Calculated properties

Q: What does HSE06 on r2SCAN geometries give for InAlP2 (P-4m2) with Sn on 12.5% of the Al sites (1.4×10²¹ cm⁻³) (ordered alloy, periodic array of neutral dopants, at the undoped r2SCAN lattice, no spin-orbit coupling) (remark: not checked against measurements; its carriers are neither clearly free nor bound)?
A: The conduction valley energy at k = 0.21·Z (from Γ) relative to the CBM in the undoped host is 0.135 eV, the variation with doping of Ec − E_CBM for the valley at 0.21 of the way from Γ to Z is -0.052 eV, the EC,R − E_CBM (undoped host) is 0.323 eV and the doping-induced change in the R conduction-valley energy relative to the CBM is 0.046 eV.

Task: estimate the LAK ΔSCF on r2SCAN geometries result for a Zn atom (neighbours O at 1.87, 1.95 and 2.14 Å; H at 1.57 Å; nearest metal Zn at 2.82 Å; 1.57 Å from the defect) at interstitial H (charge -1; as H on metal; nearest metals Zn at 1.6 Å, In at 1.9 Å, Zn at 2.1 Å, Zn at 2.6 Å and Zn at 3.2 Å) in amorphous In-Zn-O with In:Zn = 1:2 (remark: not checked against measurements; a learned potential made the glass; usually not the lowest form at this charge; without the cell's charged background, about 0.2 eV higher per unit of positive charge).
Answer: zinc 2p core-level binding energy minus its mean value in the film without defects -0.09 eV

Q: What does DFT-r2SCAN give for Ni substituting for Ru at the metastable form of the coincidence interface of RuAl(110) with O-terminated α-quartz SiO2(0001) (substituting on the most open Ru site, one solute atom per 1.26 nm², matched at 10:6 surface cells, rotated by 0°, SiO2 strained by 1.1% and -1%) (remark: not checked against measurements; an idealized interface, with no sites tried inside the SiO2; the partner has distorted; the clean interface may be only metastable; the host has moments that may be an artifact; the interface was relaxed in a higher electronic state)?
A: The segregation energy E_seg (zero: solute substituting in bulk RuAl, negative: bound) is -0.45 eV.

Q: What does r2SCAN+rVV10 give for a single Co adatom on Al(111) with Ga in a quarter of its top layer (remark: the adatom is metastable, as it's lower once it enters or rearranges the surface; functionals disagree on its spin; the added element's arrangement is assumed)?
A: The closest Ga separation at the energetically most favourable adsorption site is 2.31 Å, the adsorption height at the most stable site, measured from the clean surface's topmost atom is 1.43 Å and the adatom spin moment magnitude (Hirshfeld) at the preferred adsorption site is 1.84 Bohr magnetons.

Task: estimate the r2SCAN+rVV10//rev-vdW-DF2 result for atomic O adsorbed on Si/Ti-terminated C54-TiSi2(131) (axes a < b < c) (remark: the same calculation in rev-vdW-DF2 missed its lab check).
Answer: E_f (vs. H2O(g), H2(g)) -1.99 eV

Q: What does ωB97M-V//ωB97X-D3(BJ) give for the gas-phase dissociation CrO2H(NMe2)⁻ → Cr(O)H(NMe2)⁻ + O (remark: not checked against measurements; unsure, as CCSD(T) disagrees; the double hybrid and the other functionals disagree)?
A: The energy of dissociation at 0 K is 5.43 eV.

Task: estimate the harmonic transition-state theory on optB88-vdW//rev-vdW-DF2 result for the reaction CH3OH* → CH3O* + H* on Mo(321) precovered with 3.6 N(CH3)2 per nm² (1.11 nm² cell) (remark: the same calculation in rev-vdW-DF2 missed its lab check on clean surfaces' barriers; any barrier to entering the layer is left out).
Answer: log10 γ (reaction probability per gas-phase collision with the surface, no blocking by the layer, 300 °C) -1.8

Task: estimate the r2SCAN+rVV10 result for the band of the bend of CH bonded to two O (mixed with the antisymmetric O-C stretch of CH bonded to two O; the higher in wavenumber of 2 such; one mode per cell) at the reacting site after the step O-Ru(C5H5)* + HCOOH → O-Ru(O2CH)* + CpH (earlier: RuCp2 binds at O-H and loses Cp as CpH) on (101) surface of α-cristobalite SiO2 with 4.9 Q³ silanols/nm² (supercell cross-section 1.6 nm²) (remark: such values missed their lab check in r2SCAN+rVV10; the product may have lower forms).
Answer: harmonic wavenumber 1301 cm^-1 and harmonic band position after H → D exchange 977 cm^-1

Q: What does r2SCAN ΔSCF on r2SCAN+rVV10 geometries give for a Cl atom (bonded to Ta, and to 2 Co of the surface; one of 2 alike) of intact adsorbed TaCl5 on adsorbate-free Co(0001) (θ = 1.19 nm⁻²) (remark: not checked against measurements)?
A: The ΔEB(Cl 2p3/2) + Φ(adsorbate-free surface), relative to the average over 5 Cl bonded to Ta in gaseous TaCl5 is -2.06 eV, the initial-state part of the Cl 2p3/2 shift (relative to Cl bonded to Ta in gaseous TaCl5, a mean over 5 such atoms, after adding the adsorbate-free surface's work function) is 0.52 eV and the final-state (screening) part of the Cl 2p3/2 shift (relative to Cl bonded to Ta in gaseous TaCl5, a mean over 5 such atoms, after adding the adsorbate-free surface's work function) is -2.58 eV.

Task: estimate the r2SCAN+rVV10 result for the band of the symmetric Si-Cl stretch of Cl bonded to Si (mixed with the Hf-O stretch of O bonded to Hf and Si; Si-Si stretch of Si bonded to three Cl and Si; the higher in wavenumber of 2 such; one mode per cell) at the reacting site after the step O-H* + Si2Cl6 → O-Si(SiCl3)Cl2* + HCl (SiCl3 = trichlorosilyl) on hydroxylated monoclinic HfO2(-111) with terminal and bridging OH densities of 2.3 and 2.3 nm⁻² respectively (supercell cross-section 1.3 nm²) (remark: such values missed their lab check in r2SCAN+rVV10; the product may have lower forms).
Answer: harmonic wavenumber 529 cm^-1 and harmonic band position after H → D exchange 531 cm^-1

Q: What does DD-r2SCAN give for Au on Si's site next to Ge on Si's site in diamond cubic Si [Fd-3m] (net spin 3 μB at charge 0 and 2 μB at charge -1, in a metastable form at charge -1) (remark: the spin is unsure; the pair isn't bound at some charges; such values missed their lab check)?
A: The emission bandwidth at 0 K for electron capture by a center of charge 0 is 0.10 eV and the PL band width W(0 K) for hole capture by the -1 state is 0.11 eV.

Task: estimate the rev-vdW-DF2 result for the surface reaction TiF3_ads → TiF2_ads + F_ads on Ti5Si3(0001), Si/Ti termination (remark: this method puts whole depositions too far uphill; the program warned about an electronic state).
Answer: ΔE_rxn (species adsorbed separately) -0.44 eV

Task: estimate the RPBE result for diffusion of the pair of substitutional Ti and a vacancy on Ni sites along the Σ9 (221)[1-10] symmetric tilt grain boundary in CsCl-type NiAl (remark: not checked against measurements; a path might leave an antisite behind; a lower path may exist).
Answer: migration barrier along [1-10] 2.17 eV, migration barrier along [11-4] 2.79 eV, minimum migration barrier over directions, relative to the bulk value -0.30 eV and migration barrier in the easiest direction minus the bulk's, plus the segregation energy -1.43 eV

Q: What does HISS give for the N_i–As_N pair in wurtzite GaN (net spin moment: 0 μB for charge +3, 1 μB for charge +2) (remark: it has rearranged away from the named sites; one charge is never the lowest (negative U); one vibration describes it poorly; from an extrapolated curve; such barriers missed their lab check, and real ones can be far lower)?
A: The classical barrier to electron trapping by the defect in charge state +3, from configuration-coordinate curves is 0.00 eV, the electron capture barrier from Marcus theory (initial charge state +3) is 0.00 eV and the Eb (Marcus), hole capture, q = +2 is 0.00 eV.

Task: estimate the PBEsol on rescaled r2SCAN geometries result for interstitial Cl in TaB2 [P6/mmm] (most stable site, Cl next to 1 B, Cl taken from HCl with release of H2) (remark: not checked against measurements; the real crystal is probably full of vacancies, unlike this ideal one; the small cell strains the interstitial, raising its energy).
Answer: solution energy without ZPE correction 11.90 eV and zero-point-corrected dissolution energy (zero-point term from r²SCAN) 11.94 eV

Task: estimate the TASK on r2SCAN geometries result for CdS:Ga (wurtzite, P63mc) with Ga_Cd on 6.25% of the Cd sublattice, 1.2×10²¹ cm⁻³ (regular array of uncharged dopant atoms, r2SCAN+rVV10-optimized cell of the undoped host, spin-orbit effects omitted) (remark: the same calculation in HSE06 missed its lab check; the Fermi level is uncertain).
Answer: Fermi energy EF above the valence-band maximum (VBM) 3.595 eV and optical band gap widening 0.901 eV

Task: estimate the rev-vdW-DF2 result for the reaction Hf(CH3O)(MeCp)2(NH2)* → Hf(MeCp)2(NH2)* + CH3O* on Hf/N-terminated HfN(100) (remark: this method missed its lab check).
Answer: barrier height from the adsorbed reactant to the transition state 1.19 eV

Task: estimate the DD-r2SCAN result for the V_O–C_Al pair in alpha-Al2O3 [R-3c] (net spin moment: 1 μB for charge +2, 0 μB for charge +1) (remark: one charge is never the lowest (negative U); a lower electronic state was found; such values missed their lab check).
Answer: vertical emission energy for radiative capture of an electron by the defect in charge state +2 2.79 eV, vertical excitation energy from the defect level to the CBM, initial charge state +1 8.97 eV, vertical optical emission energy, defect to valence band, charge +1 before capture 1.18 eV and E_abs for hole photoemission to the valence band from q = +2 (vertical) 7.36 eV

Task: estimate the r2SCAN+rVV10 on rev-vdW-DF2 geometries result for an ordered monolayer of the amine C4H11N (R-NH2 → RNH2*, R = butyl) on bare Ir(111) substrate (remark: this kind of calculation missed its lab check).
Answer: most favourable monolayer density in terms of energy per molecule (of 3.93, 4.49 and 5.24) 3.93 molecules/nm²

Task: estimate the LAK on r2SCAN geometries result for a Ga atom (bonded to 5 O; 3.55 Å from the defect) at interstitial H (charge -1; as H on metal; nearest metals Ga at 1.7 Å, In at 1.9 Å, Ga at 3.1 Å, Ga at 3.2 Å and In at 3.2 Å) in amorphous In-Ga-O with In:Ga = 1:2 (remark: such values missed their lab check; a learned potential made the glass; usually not the lowest form at this charge; includes a lasting rearrangement of the glass).
Answer: nuclear quadrupole coupling constant C_Q of ⁷¹Ga -8.5 MHz

Q: What does RPBE//r2SCAN+rVV10 give for the reaction H* + H* → H2(g) (recombinative desorption) at two bonded surface atoms (Al-H and As-H) on otherwise clean GaAs(110) (1.35 nm² cell) (remark: not checked against measurements)?
A: The energy change of reaction, final state = separated products is 0.00 eV, the reaction energy to the adsorbed products, before desorption is 0.07 eV and the energy of desorption of the gaseous product is -0.07 eV.

Task: estimate the DFT-HSE06 result for the Zn_Ga–Al_Ga pair in beta-Ga2O3 [C2/m] (charge +1, spin 1, on the Ga site with 4 O at a mean 1.84 Å and the Ga site with 6 O at a mean 2.00 Å, about C1 symmetry, nucleus: Ga with 4 O at 1.82 to 1.92 Å, 1.92 Å from the atom with the most spin) (remark: the isotropic part lacks core polarization).
Answer: gallium-69 hyperfine parameter along the principal axis of weakest coupling -30.5 MHz, intermediate-magnitude principal value of the ⁶⁹Ga hyperfine tensor -31.4 MHz and ⁶⁹Ga A-tensor eigenvalue of largest magnitude -32.4 MHz

Q: What does DFT-PBEsol give for diffusion of the interstitial H in bulk C11b MoSi2 (remark: not checked against measurements)?
A: The migration energy is 0.42 eV.

Task: estimate the DFT-r2SCAN result for solute Ge atoms in WSi2 [I4/mmm] (element-rich limits at μi = μi(pure element) or where a vacancy formation energy reaches zero, other compounds neglected) (remark: this method missed its lab check; may not be converged with the cell's size; this route is in doubt).
Answer: W-rich equilibrium activation enthalpy of diffusion via V_Si, with its most stable site as the zero of energy 2.15 eV and equilibrium activation energy for diffusion by the Si vacancy mechanism, relative to its most stable site (Si-rich limit) 2.61 eV